LaNiPH2 [#194]
functional: DFT (r2SCAN)
formation energy: -0.88 eV per atom

Ba3Ag2Te4 [#8]
functional: DD-RSH-CAM with spin-orbit coupling
theoretical band gap: 1.67 eV

half-Heusler ZrNiGe [F-43m]
functional: DFT (r2SCAN)
formation energy: -0.85 eV per atom

ScIn2Cl4F [#123]
functional: hybrid DFT (HSE06)
theoretical least direct gap: 2.61 eV

KZrS2 [#166]
functional: r2SCAN+rVV10
density: 3.64 g/cm³
energy above competing phases: -1 meV/atom
cohesive energy: 5.05 eV/atom
states at Fermi level: 0.39 per eV per atom

pyrite-type MgSe2
functional: r2SCAN+rVV10
density: 4.53 g/cm³
energy above competing phases: -22 meV/atom
cohesive energy: 3.41 eV/atom

Rb2(N3)Br [#166]
functional: DFT (r2SCAN)
formation energy: -0.76 eV per atom

CsBiP2Se6 [#4]
functional: r2SCAN+rVV10
theoretical least direct gap: 2.21 eV

BaSrNH [#166]
functional: DD-r2SCANH with spin-orbit coupling
theoretical band gap: 3.19 eV

Cs2GaF5 [#123]
functional: hybrid DFT (HSE06)
theoretical least direct gap: 7.86 eV

Si3(BO3)4 [#220]
functional: DFT (r2SCAN)
density: 2.01 g/cm³
cohesive energy: 6.58 eV/atom

La4Th [#87]
functional: r2SCAN+rVV10
net magnetic moment: 0.00 μB per atom